Formula  Symmetry  System  Functional  Remark  E_f [eV atom⁻¹]
Ga2TeSe  R3m  sheet, 1 layer  optB88-vdW  doubtful: it includes the strain energy of another functional's geometry  -0.38